First-principles data

compound & case & functional & Born effective charge Z* of Sr (average) [e] & Born effective charge Z* of Hf (average) [e] & Born effective charge Z* of Mo (average) [e] & Born effective charge Z* of O (average) [e] \\
\hline
monoclinic (P21/c) HfO2 with Sr on 3.12% of the cation sites and Mo on 3.12% of the cation sites & stress-free, one quasi-random Hf30SrMoO64 cell & r2SCAN+rVV10 & 2.63 & 5.17 & 6.34 & -2.56 \\